| Compound | Symmetry | Functional | Remark | Mixing energy relative to C and Si in the Fd-3m structure [meV/atom] |
|---|---|---|---|---|
| Si7C | P-43m | Tersoff (force field) | - | -33.45 |
| Si5C3 | P-43m | DFT (PBE) | doubtful: it includes the strain energy of another functional's geometry | 159.4 |
| Si3C5 | P-43m | PET-MAD-S 1.6 (machine-learned potential) | - | 84.49 |
| beta-silicon carbide | - | DFT (r2SCAN) | doubtful | -361.6 |